| crystal | symmetry | case | functional | remark | result |
|---|---|---|---|---|---|
| WNiP | P31m | As dopant on a P site (3-fold site), on 1 of 9 sublattice sites | DFT (PBEsol) | - | substitution energy E_sub 1.41 eV |
| Pb3Sn2S3Te2 | Cm | Se substituting for S (next to 5 Pb and 1 Sn), 1 in 9 | r2SCAN meta-GGA | - | substitution energy E_sub -0.01 eV |
| GaTaO4 (gallium tantalate) | C2/m | (100) surface, d_slab = 12.0 Å | DFT (PBEsol) | - | ionization potential 4.67 eV |
| Y2RhGa3(10-10) surface | P63/mmc | d_slab = 9.4 Å | r2SCAN meta-GGA | - | specific surface energy 1.13 J/m2 |
| Cd5PbS6 | C2/m | - | r2SCAN meta-GGA | - | conduction-band effective mass 0.27 m₀ |
| Ga5AlAs2Sb4 | Pmm2 | neutral missing Ga atom (site 3 of 5), 24-atom supercell, referenced to the pure elements | GAM | - | ΔEf 2.26 eV |
| Al2CS(110) surface | I-42d | d_slab = 7.1 Å | DFT (PBEsol) | - | EA 3.80 eV |
| Y3Sc7 | - | slab model of the (100) surface, approximately 8 Å thick, {110} in cubic notation, with hafnium replacing the outermost scandium | r2SCAN meta-GGA | - | WF 3.13 eV |
| ZrTa2WC4(100) surface | I-4m2 | d_slab = 4.5 Å | HSE06 hybrid DFT | doubtful | electronic DOS in a window of about ±0.2 eV centered on the Fermi energy 0.229 states/eV per atom |
| ordered GaP0.2Sb0.8(100) surface | Imm2 | d_slab = 6.3 Å | sX-LDA | - | calculated electronic band gap 0.42 eV |
| Zr2TiSnO8 | C222 | - | mBJ | - | conduction-band effective mass 3.85 m₀ |
| K5CoSeO2 | P4/mmm | - | r2SCAN meta-GGA | - | maximum local spin moment 1.754 μB |
| Cu4PdO8 | F-43m | - | PBEsol+DMFT | - | calculated electronic band gap 0.00 eV |
| Mg6Pd2Cu | P-3m1 | - | r²SCAN+SOC | - | electronic DOS in a window of about ±0.2 eV centered on the Fermi energy 0.344 states/eV per atom |
| Pd8Al | I4/mmm | - | MACE-MPA-0 (machine-learned potential) | - | minimum optical phonon frequency ω_min at the Γ point (imaginary modes negative) 91.85 cm-1 |
| Sc2HfIr9 | P4/mmm | neutral interstitial O atom, 24-atom supercell, referenced to the pure elements | DFT (PBEsol) | - | ΔEf -0.28 eV |